Simulation summary

At the r²SCAN+rVV10 level, the reaction Si3H8(g) → Si2H5* + SiH3* (dissociative adsorption; Si2H5 goes to the Ge rest atom and SiH3 to the Ge adatom) at an adatom and the nearest rest atom (bare Ge and bare Ge) on clean Ge(111)-2×2 with adatoms (1.66 nm² cell) shows a TS bond distance Si-Ge, shorter of the two bonds formed in the reaction of 2.68 Å, a distance between Si and Ge at the transition state, the longer of two bonds the reaction forms of 2.82 Å, a transition-state interatomic distance of the Si–Si bond broken in the reaction of 2.58 Å and a lower bound on the imaginary vibrational wavenumber of the transition state of 173 cm⁻¹.